Calculated properties

At the r2SCAN+rVV10 level, the reaction MoOF4 → MoOF3* + F* at a full inhibitor layer of bis(dimethylamino)dimethylsilane (bound by SiMe2(NMe2)2 → SiC6H17N2* + ½ H2; 2.0 per nm²) on bare Mo(110) surface (A = 1.54 nm² per cell) (remark: the inhibitors move aside, over an unknown barrier) shows a reacting Mo-F distance at the transition state (shorter of two) of 2.08 Å, a reacting Mo-F distance at the transition state (longer of two) of 2.61 Å and a reacting Mo-Mo distance at the transition state of 2.80 Å.